With r2SCAN+rVV10, we obtain for C6PF15 (R-3) an electron density-of-states effective mass of 26 m0, a NC (300 K) of 3.3e+21 cm^-3, a CB1–CB2 separation of 0.00 eV, a density of states effective mass of holes of 22 m0, an effective density of states in the valence band at room temperature of 2.6e+21 cm^-3 and an energy spacing of the two uppermost valence bands of 0.67 eV.

Calculations on C13H13NO6 (P-1) with r2SCAN+rVV10 yield an electron density-of-states effective mass of 9.1 m0, a NC (300 K) of 6.9e+20 cm^-3, a CB1–CB2 separation of 0.08 eV, an effective mass (holes) of 3.9 m0, a density of states effective mass of holes of 3.9 m0 and an effective density of states in the valence band at room temperature of 1.9e+20 cm^-3.

Calculations on cubic LaAlO3 (Pm-3m) with r²SCAN yield an electron density-of-states effective mass of 0.91 m0, a NC (300 K) of 2.2e+19 cm^-3, a CB1–CB2 separation of 0.00 eV, an effective mass (holes) of 1.6 m0, a density of states effective mass of holes of 7.0 m0 and an effective density of states in the valence band at room temperature of 4.7e+20 cm^-3.

With r²SCAN, we obtain for AgCaSF (P4/nmm) an electron density-of-states effective mass of 0.40 m0, a NC (300 K) of 6.4e+18 cm^-3, a CB1–CB2 separation of 2.26 eV, an effective mass (holes) of 1.3 m0, a density of states effective mass of holes of 5.0 m0 and an effective density of states in the valence band at room temperature of 2.8e+20 cm^-3.

Calculations on C12H6N18ORb2 (C2/c) with r2SCAN+rVV10 yield an electron density-of-states effective mass of 13 m0, a NC (300 K) of 1.2e+21 cm^-3, a CB1–CB2 separation of 0.00 eV, an effective mass (holes) of 25 m0, a density of states effective mass of holes of 11 m0 and an effective density of states in the valence band at room temperature of 9.4e+20 cm^-3.

With r2SCAN+U, we obtain for MnAgCl3 (R-3) an electron density-of-states effective mass of 0.37 m0, a NC (300 K) of 5.6e+18 cm^-3, a separation between the lowest conduction band and the next one of the same spin of 0.93 eV, an effective mass (holes) of 4.8 m0, a density of states effective mass of holes of 7.9 m0 and an effective density of states in the valence band at room temperature of 5.6e+20 cm^-3.

With r2SCAN+rVV10, we obtain for Ba3SrTe4 (Cmmm) an electron density-of-states effective mass of 0.83 m0, a NC (300 K) of 1.9e+19 cm^-3, a CB1–CB2 separation of 0.01 eV, an effective mass (holes) of 0.65 m0, a density of states effective mass of holes of 1.5 m0 and an effective density of states in the valence band at room temperature of 4.4e+19 cm^-3.

Calculations on LaInO3 (P21/m) with r²SCAN yield an electron density-of-states effective mass of 0.48 m0, a NC (300 K) of 8.3e+18 cm^-3, a CB1–CB2 separation of 1.99 eV, an effective mass (holes) of 2.4 m0, a density of states effective mass of holes of 6.2 m0 and an effective density of states in the valence band at room temperature of 3.9e+20 cm^-3.

With r2SCAN+rVV10, we obtain for In2KCsCl4 (P2/m) an electron density-of-states effective mass of 0.53 m0, a NC (300 K) of 9.7e+18 cm^-3, a CB1–CB2 separation of 0.61 eV, an effective mass (holes) of 2.3 m0, a density of states effective mass of holes of 2.6 m0 and an effective density of states in the valence band at room temperature of 1.1e+20 cm^-3.

With r2SCAN+U, we obtain for Zn3MnO4 (Pmn21) an electron density-of-states effective mass of 0.10 m0, a NC (300 K) of 8.2e+17 cm^-3, a separation between the lowest conduction band and the next one of the same spin of 4.44 eV, an energy distance to the bottom of the conduction band of opposite spin of 0.37 eV, an effective mass (holes) of 1.9 m0 and a density of states effective mass of holes of 1.5 m0.

With r2SCAN+U, we obtain for V3YRa2O8 (Cmmm) an electron density-of-states effective mass of 0.99 m0, a NC (300 K) of 2.5e+19 cm^-3, a separation between the lowest conduction band and the next one of the same spin of 0.61 eV, an effective mass (holes) of 3.1 m0, a density of states effective mass of holes of 3.4 m0 and an effective density of states in the valence band at room temperature of 1.6e+20 cm^-3.

Calculations on C17H14Cl2N2O2 (P-1) with r2SCAN+rVV10 yield an electron density-of-states effective mass of 4.5 m0, a NC (300 K) of 2.4e+20 cm^-3, a CB1–CB2 separation of 0.13 eV, an effective mass (holes) of 1.2 m0, a density of states effective mass of holes of 2.6 m0 and an effective density of states in the valence band at room temperature of 1.1e+20 cm^-3.

With r2SCAN+rVV10, we obtain for CsAgPS3 (C2/m) an electron density-of-states effective mass of 0.97 m0, a NC (300 K) of 2.4e+19 cm^-3, a CB1–CB2 separation of 0.69 eV, an effective mass (holes) of 1.7 m0, a density of states effective mass of holes of 2.3 m0 and an effective density of states in the valence band at room temperature of 8.7e+19 cm^-3.

Calculations on Zn2AgCaF8 (I-4m2) with r²SCAN yield an electron density-of-states effective mass of 7.3 m0, a NC (300 K) of 5e+20 cm^-3, a separation between the lowest conduction band and the next one of the same spin of 3.82 eV, an effective mass (holes) of 11 m0, a density of states effective mass of holes of 11 m0 and an effective density of states in the valence band at room temperature of 9.1e+20 cm^-3.

Calculations on C16H16N2S2 (P-1) with r2SCAN+rVV10 yield an electron density-of-states effective mass of 9.2 m0, a NC (300 K) of 6.9e+20 cm^-3, a CB1–CB2 separation of 0.00 eV, an effective mass (holes) of 12 m0, a density of states effective mass of holes of 9.3 m0 and an effective density of states in the valence band at room temperature of 7.1e+20 cm^-3.

With r2SCAN+U+rVV10, we obtain for VPuKCl6 (P-31c) an electron density-of-states effective mass of 23 m0, a NC (300 K) of 2.8e+21 cm^-3, a separation between the lowest conduction band and the next one of the same spin of 0.00 eV, an energy distance to the bottom of the conduction band of opposite spin of 1.63 eV, a density of states effective mass of holes of 17 m0 and an effective density of states in the valence band at room temperature of 1.8e+21 cm^-3.